DFT results

We ran revPBE+D3(BJ) on a neutral Sn vacancy in SnSi4C5 in P3m1 (40-atom cell) (remark: doubtful: the moment doesn't fit the electron count, so bands are partly filled on this k-mesh) and found that its net spin moment of the cell is 1.113 μB and its largest spin moment on one atom is 0.392 μB.
When indium gallium aluminum phosphide (InGaAlP3) in Imm2 is calculated with DFT-PBEsol, the volume is 21.9 Å³ per atom.